{"formula": "monoclinic ordered RbSr0.5Ca0.5Br3", "sg": "#14", "xc": "SevenNet-0 (machine-learned potential)", "bulk elastic modulus [GPa]": 16}
{"formula": "rhombohedral ordered AlP0.5Sb0.375As0.125", "sg": "#160", "case": "(0001) plane strained biaxially by -4.5%, remaining dimensions unchanged", "xc": "LDA", "remark": "doubtful: it includes the strain energy of another functional's geometry", "strain energy [meV atom⁻¹]": 31.06}
{"formula": "anatase titanium dioxide", "measured": "hole mass 0.8 m_e (anatase)", "xc": "GGA-PBE", "m_h* (harmonic average over directions) [m_0]": 1.445}
{"formula": "C2GeTi3 MAX phase", "case": "(0001) biaxial strain, ε = +2.4%", "measured": "unstrained C2GeTi3 (MAX phase, P63/mmc): band gap 0 eV (a metal, no gap)", "xc": "GGA-PBE", "calculated electronic band gap [eV]": 0.00}